First-principles data

At the r²SCAN+rVV10 level, Zr2I3Br (space group Cm, #8) shows a mean atomic volume of 30.7 A^3/atom.
According to r²SCAN, YIr3Si2 (space group Imma, #74) has a ΔHf of -1.04 eV atom⁻¹.
According to r²SCAN, FeRhAl2 (space group I4/mmm, #139) has a calculated Eg of 0.00 eV.
At the HSE level, NaIO2F2 (space group Cmcm) shows a calculated Eg of 6.01 eV.
At the r²SCAN level, La6Co13Bi (space group I4/mcm) shows a net spin moment of 1.01 μ_B/atom.
At the GGA-PBEsol level, Ta3W2 (space group I4/mmm, #139) shows a net spin moment of 0.00 μ_B/atom.
According to r²SCAN+rVV10, LuYCl6 (space group R3, #146) has a ΔHf of -2.65 eV atom⁻¹.
According to r²SCAN, Na2CuTaSe4 (space group P-42m, #111) has a calculated density of 3.48 g/cm³, a formation energy ΔEcp relative to the most competing phases of 38 meV/atom and a cohesive energy of 3.97 eV atom⁻¹.
At the r²SCAN level, ZrNb3O6 (space group R-3) shows a calculated Eg of 1.22 eV.
According to GGA-PBE, CaRh2 (space group Fd-3m) has a ΔHf of -0.40 eV atom⁻¹.
According to evGW0, hexagonal lithium iodate has a calculated Eg of 6.56 eV. In the lab, it shows an optical gap of 4.0 eV (single crystal, approximate one-photon absorption edge).
At the r²SCAN level, LaRu2Al2B (space group P4/mmm, #123) shows a calculated density of 6.68 g/cm³, a formation energy ΔEcp relative to the most competing phases of -29 meV/atom, a cohesive energy of 5.67 eV atom⁻¹ and a density of states at the Fermi level of 0.32 per eV per atom.
According to G0W0 with the Bethe-Salpeter equation (from r²SCAN), β-strontium cyanamide (remark: estimated for the indirect exciton, with the direct one at 5.10 eV) has a calculated optical band gap (G0W0-BSE) of 4.13 eV.
According to r²SCAN+U, CoCrO3 (space group R-3, #148) has a maximum atomic magnetic moment μ_max of 2.36 μ_B, a magnetization of 0.00 T and a min(E_non-FM) − EFM of -49 meV per magnetic atom.
At the HSE level, Zn2FeO3 (space group Cmc2_1, #36) shows a maximum atomic magnetic moment μ_max of 3.32 μ_B, a magnetization of 0.00 T and a min(E_non-FM) − EFM of -5 meV per magnetic atom.
According to r²SCAN+rVV10, CsCuHg2I6 (space group P2_1, #4) has a mean atomic volume of 39.5 A^3/atom.